{"compound": "parallel bilayer of H-MoTe2 midway between AbA BcB and AbA CaC stacking", "system": "under a normal load of 2 GPa, stacking sequence read from the bottom, uppercase = anion", "method": "rev-vdW-DF2", "remark": "not checked against measurements; sensitive to the choice of valence shells", "energy (enthalpy) relative to AbA BcB stacking [meV per unit cell]": 41.84, "interlayer spacing between the facing atomic planes [Å]": 3.334}